Simulation summary

compound & space group & case & functional & remark & substitution energy E$_{sub}$ [eV] \\
\hline
Sc2RhPd & P4/mmm & Ni substituting for Pd, 1 in 8 & DFT-PBEsol & - & 0.87 \\
SbP5 & Cm & Te substituting for P (site 2 of 5), 1 in 30 & SCAN+rVV10 & doubtful: it includes the strain energy of another functional's geometry & 0.93 \\